HSE06+SOC gives K3BaCu7S6 in C2/m an undoped electrical conductivity over relaxation time at 600 K of 0.00016 ×10¹⁸ per Ω m s and an undoped electrical conductivity over relaxation time at 900 K of 0.010 ×10¹⁸ per Ω m s.
r2SCAN+SOC predicts that AgIn5Te8 in P-42m (remark: The undoped crystal's own electrons and holes change the coefficient by 10 μV/K or more up to 10¹⁸ per cm³ at 600 K and up to 10¹⁹ at 900 K, and the second set's often at heavier doping and lower temperature too. Those values, of which some even have their sign reversed, hang on the gap, and on giving electrons and holes the same relaxation time. r2SCAN usually makes a gap too narrow. HSE06 gives these bands a gap of 0.90 eV) has an undoped electrical conductivity over relaxation time at room temperature of 9.1e-06 ×10¹⁸ per Ω m s, an undoped electrical conductivity over relaxation time at 600 K of 0.011 ×10¹⁸ per Ω m s and an undoped electrical conductivity over relaxation time at 900 K of 0.16 ×10¹⁸ per Ω m s.
r2SCAN+SOC predicts that MgNi2H3 in Cmce (remark: The undoped crystal's own electrons and holes change the coefficient by 10 μV/K or more up to 10²⁰ per cm³ at 300 K, up to 10²¹ at 600 K and up to 10²¹ at 900 K, and the second set's often at heavier doping and lower temperature too. Those values hang on the overlap, and on giving electrons and holes the same relaxation time. r2SCAN can close a real gap) has a c-axis electrical conductivity per relaxation time σ/τ of the undoped material at room temperature of 350 ×10¹⁸ per Ω m s, a c-axis electrical conductivity per relaxation time σ/τ of the undoped material at 600 K of 350 ×10¹⁸ per Ω m s and a c-axis electrical conductivity per relaxation time σ/τ of the undoped material at 900 K of 350 ×10¹⁸ per Ω m s.
r2SCAN+SOC predicts that Ag2CdSiTe2Se2 in Fmm2 (remark: The undoped crystal's own electrons and holes change the coefficient by 10 μV/K or more up to 10¹⁸ per cm³ at 600 K and up to 10¹⁹ at 900 K, and the second set's often at heavier doping and lower temperature too. Those values, of which some even have their sign reversed, hang on the gap, and on giving electrons and holes the same relaxation time. r2SCAN usually makes a gap too narrow. HSE06 gives these bands a gap of 0.91 eV) has an intrinsic a-axis conductivity per unit relaxation time (σa/τ) at room temperature of 0.00031 ×10¹⁸ per Ω m s, an intrinsic a-axis conductivity per unit relaxation time (σa/τ) at T = 600 K of 0.072 ×10¹⁸ per Ω m s, an intrinsic a-axis conductivity per unit relaxation time (σa/τ) at T = 900 K of 0.57 ×10¹⁸ per Ω m s, a relaxation-time-normalized electrical conductivity of the undoped crystal parallel to the b axis at room temperature of 0.00023 ×10¹⁸ per Ω m s, a relaxation-time-normalized electrical conductivity of the undoped crystal parallel to the b axis at 600 K of 0.050 ×10¹⁸ per Ω m s and a relaxation-time-normalized electrical conductivity of the undoped crystal parallel to the b axis at 900 K of 0.37 ×10¹⁸ per Ω m s.